1. B₄BaBi₂O₁₀ [P2₁/c], boron monovacancy (V_B), 4e site at (0.2, 0.13, 0.66), most favorable growth conditions for the defect: r2SCAN with HSE06 band edges (remark: further charges may be stable) formation energy (EF = Eg/2) 2.65 eV
2. Mo₂Se₆W [P6̄m2], (0001) face, Se-terminated, with Mo, Se and Se beneath, from the bulk band edges: r2SCAN+rVV10 ionization potential (IP) 5.2 eV
3. CdCu₂GeS₃Se [Cm], selenium-site nitrogen (N_Se), Δμ at the growth limit of lowest defect ΔHf: r2SCAN with HSE06 band edges formation energy in the 0 charge state with the Fermi level at the valence band maximum 3.32 eV, formation energy in the -1 charge state with the Fermi level at the valence band maximum 3.39 eV
4. calcium peroxide (CaO₂) [C2/c], oxygen-site chlorine (Cl_O), chemical potentials set by the host's decomposition products: r2SCAN with HSE06 band edges formation energy in the +1 charge state with the Fermi level at the valence band maximum 1.74 eV, formation energy in the 0 charge state with the Fermi level at the valence band maximum 3.01 eV, formation energy in the -1 charge state with the Fermi level at the valence band maximum 4.83 eV
5. CaZrGeO5 [P-1], interstitial H: HSE (-1/+1) defect level above the top of the valence band 4.44 eV, (-1/+1) defect level below the bottom of the conduction band 1.22 eV
6. C₃₀H₂₆Cu₃N₄O₁₀ [P1̄], (010) face, terminated by H (out of 4 H), with half a plane of H, C, C, half a plane of H, C, 3 H (out of 4 H) and C beneath, from the bulk band edges: HSE ionization potential (IP) 4.9 eV
7. As₄Sr₅ [Cmce], (100) face, As-terminated, with 2 Sr beneath, from the bulk band edges: HSE ionization potential (IP) 4.8 eV
8. ordered Mg₀.₇₅Hg₀.₂₅Se [P4̄3m], native magnesium interstitial (Mgᵢ), Δμ at the growth limit of lowest defect ΔHf: r2SCAN+rVV10 with HSE06 band edges (remark: further charges may be stable) formation energy in the +2 charge state with the Fermi level at the valence band maximum -1.12 eV, formation energy in the 0 charge state with the Fermi level at the valence band maximum 3.17 eV